At the DFT (r2SCAN) level, Pb2Sn2S3Te [Pmm2] (uniaxial [100] strain of -3.6%) shows a longest Sn–X distance (X = first-shell neighbor) of 3.335 Å and a ⟨ε⊥⟩ of 1.433 %.
According to N12, Sn3Pb3S2Te4 [Pm] (-0.5% uniaxial strain along [100]) has a V/N of 30.8 A^3/atom.
According to BLYP, CdAuP [P63/mmc] (on the lattice of CaAuP) has a DOS within ~0.2 eV of EF of 0.435 states/eV per atom.
At the vdW-DF-cx level, La3Pd2Ge2 [Immm] (remark: doubtful: it includes the strain energy of another functional's geometry) shows a formation energy of -0.85 eV per atom.
At the DFT (r2SCAN) level, Mg3YTe4 [Cmmm] (+1% biaxial strain in the (001) plane) shows a V/N of 28.0 A^3/atom.
According to DFT (LDA), Cu2SnSe2Te [Imm2] (remark: doubtful: it includes the strain energy of another functional's geometry) has a formation energy of -0.18 eV per atom.
At the optPBE-vdW level, ZrS2O6 [P-3m1] shows an onset of the high-absorption region (α ≥ 10/μm) of 4.421 eV, an optical reflectance for 589 nm light of 11.13 %, a 589 nm refractive index of 2.002, an extinction coefficient k at 589 nm of 0.000, a 193 nm refractive index of 1.623 and an extinction coefficient k at 193 nm of 1.230.
At the PET-OMat-S (machine-learned potential) level, Sc2PdAl4Ge2 [I4/mmm] shows a lowest optical-branch frequency at the BZ center (negative for an imaginary mode) of 74.42 cm^-1.
According to MACE-MPA-0 (machine-learned potential), ZrAu4 [I4/m] (under biaxial strain of +2% in the (001) plane) has a strain-induced change in total energy of 4.180 meV/atom and an avg. in-plane stress (+ = tension) of 1.735 GPa.
According to TASK, MAX-phase V2GaC has a DOS within ~0.2 eV of EF of 0.556 states/eV per atom.
According to PET-MAD-S 1.6 (machine-learned potential), stannite-type Cu2HgSiTe4 (uniaxial [100] strain of +2%) has a V/N of 28.2 A^3/atom.
At the PET-MAD-S 1.6 (machine-learned potential) level, BaAu4Sb2 [R-3m] shows a lowest optical-branch frequency at the BZ center (negative for an imaginary mode) of -31.22 cm^-1.
According to DFT (r2SCAN), A15 Ta3Au [Pm-3n] has a Voigt-Reuss-Hill Poisson ratio ν_VRH of 0.337, a longitudinal sound velocity vl (polycrystalline) of 4.312 km/s, an aggregate shear-wave velocity VS of 2.139 km/s and a Debye temperature (elastic) of 274.1 K.
At the B3LYP level, CdAlPS [R3m] shows a V/N of 23.3 A^3/atom.
At the DFT-PBEsol level, Co2Ag2Cu [R3m] shows a formation energy of 0.36 eV per atom.
At the DFT-PBEsol level, SrPd5Ga2 [Immm] shows a DOS within ~0.2 eV of EF of 0.300 states/eV per atom.